Calculated properties

Calculations on the point defect Al_Si in β-Si3N4 (q = -1, defect density 1×10²⁰ cm⁻³, without phonon-carrier scattering, orientational average) with PBEsol (partly with r2SCAN force constants) + T-matrix and Boltzmann transport (remark: the same calculation in r2SCAN missed its lab check on dopants that give free carriers; the defect's scattering is probably a little low; this method makes the pure crystal's conductivity far too high; a defect's relative effect may be much too large) yield a relative decrease in lattice thermal conductivity κL at 300 K of 20 %.